wurtzite GaN (P63mc), Cd on Ga's site next to In on Ga's site, charge 0, spin 1/2, about Cs symmetry, nucleus: Ga with 4 N at 1.93 to 1.95 Å, 1.94 Å from the atom with the most spin by PBEsol on HSE06 geometries (remark: the isotropic part lacks core polarization) -> isotropic hf interaction constant a of ⁶⁹Ga -39.3 MHz, ⁶⁹Ga anisotropic hyperfine parameter b (A∥ = a + 2b) -1.03 MHz